DFT-LDA predicts that TaVNb2N4 (Pmm2) (2 + 2 superlattice) has a mean distance from V to its 6 nearest neighbours of 2.112 Å.